Computed values

Q: What does Boltzmann equation in r2SCAN, with Hg's mass set to 112.4 give for Cu2HgSnSeS3 (Cm) (temperature: 300, mass of: Hg, mass: 112.4) (remark: without scattering by electrons)?
A: The mean lattice thermal conductivity at 300 K by the Boltzmann equation in r2SCAN, with one element's mass changed is 2.53 W/(m K), the lattice thermal conductivity in its best direction at 300 K by the Boltzmann equation in r2SCAN, with one element's mass changed is 2.80 W/(m K), the lattice thermal conductivity in its worst direction at 300 K by the Boltzmann equation in r2SCAN, with one element's mass changed is 2.10 W/(m K), the ratio of the best direction's lattice thermal conductivity to the worst's at 300 K by the Boltzmann equation in r2SCAN, with one element's mass changed is 1.33, the mean lattice thermal conductivity with one isotope of each element at 300 K by the Boltzmann equation in r2SCAN, with one element's mass changed is 2.55 W/(m K) and the lattice thermal conductivity along a at 300 K by the Boltzmann equation in r2SCAN, with one element's mass changed is 2.70 W/(m K).

Q: What does DFT-PBEsol give for LaGeBi (Cmcm)?
A: The resistivity at 300 K of a square wire 8 nm wide, with spin-orbit coupling is 42.1 μΩ cm.

Task: estimate the Boltzmann equation in r2SCAN result for In2SnSe (I-42d) (remark: without scattering by electrons).
Answer: ratio of the best direction's lattice thermal conductivity to the worst's at 300 K by the Boltzmann equation in r2SCAN 1.06, lattice thermal conductivity in its worst direction at 300 K by the Boltzmann equation in r2SCAN 3.82 W/(m K) and mean lattice thermal conductivity at 300 K by the Boltzmann equation in r2SCAN 3.97 W/(m K)

Task: estimate the DFT-r2SCAN result for BiRuO₄ (C2/c).
Answer: density 8.35 g/cm³, energy above competing phases -24 meV/atom and cohesive energy 4.50 eV/atom

Q: What does DFT-r2SCAN give for SrCaSi (Pnma)?
A: The net magnetic moment is 0.00 μB per atom.

Q: What does DFT-r2SCAN give for the (101̄1) surface of Dy₂Fe₁₄Al₃ (R3̄m)?
A: The surface energy is 1.82 J/m².

Q: What does DFT-HSE06 give for Ba₂Ga₂O₅ (Pbca)?
A: The volume is 16.0 Å³ per atom.

Task: estimate the r2SCAN+rVV10 result for the (001) surface of Ti2ReHg (P4/mmm).
Answer: surface energy 1.69 J/m²

Q: What does DFT-PBEsol give for the (10-2) surface of KTa2Se4 (Pm)?
A: The surface energy is 0.26 J/m².

Task: estimate the DFT-r2SCAN result for Y₅Ga₂O₂ (Imma).
Answer: net magnetic moment 0.00 μB per atom

Task: estimate the DFT-r2SCAN result for Er₆C₃Te₂ (C2/m).
Answer: volume 22.5 Å³ per atom

Q: What does anisotropic Eliashberg theory in PBEsol, with spin-orbit coupling give for ZrNbPt6 (P4/mmm)?
A: The superconducting temperature by anisotropic Eliashberg theory, with spin-orbit coupling is 0.0 K.

Task: estimate the DFT-r2SCAN result for PrThCo₄ (Pmmm) (remark: 4f moments left out).
Answer: net magnetic moment 0.00 μB per atom

Q: What does DFT-r2SCAN give for the (111) surface of Zr₂Pd₃Cd (P4mm)?
A: The surface energy is 1.58 J/m².

Q: What does DFT-r2SCAN give for PbTa3S6 (P63/mcm)?
A: The volume is 21.8 Å³ per atom.

Q: What does Eliashberg theory (on r2SCAN's linear response, with PBEsol's spin-orbit correction) give for K₃In₄Bi₄ (Immm)?
A: The product of λ and the phonons' mean square energy in r2SCAN, with any correction for spin-orbit coupling is 32 meV² and the logarithmic mean energy of the phonons that couple in r2SCAN, with any correction for spin-orbit coupling is 3.8 meV.

Task: estimate the DFT-HSE06 result for Zn3Sn2O7 (Cmc21).
Answer: calculated band gap 2.99 eV

Q: What does r2SCAN, from the optical spectrum give for Ta₅Se₂ (I4/mmm)?
A: The plasma energy of the free electrons is 3.72 eV.

Task: estimate the r2SCAN with the coupling to phonons result for Ho₂NiSi (Amm2) (spin-orbit: if heavy).
Answer: Sommerfeld coefficient γ in r2SCAN, with any correction for spin-orbit coupling 7.00 mJ/(mol K²)

Q: What does G0W0 with spin-orbit coupling give for langasite-type Sr₃Al₃TaSi₂O₁₄?
A: The calculated band gap is 7.49 eV.

Q: What does DFT-r2SCAN give for Ho₂Ni₂Sn (P4/mbm) (remark: 4f levels left out)?
A: The calculated band gap is 0.00 eV.

Task: estimate the DFT-r2SCAN result for AlSiP (R3m).
Answer: net magnetic moment 0.00 μB per atom

Q: What does DFT-r2SCAN give for Al₂Te₃ (Cc)?
A: The lattice thermal conductivity in its best direction at 300 K by the Boltzmann equation in r2SCAN is 4.25 W/(m K).

Q: What does DFT-r2SCAN give for the (012) surface of Mn3Fe (Pmmm)?
A: The surface energy is 1.92 J/m².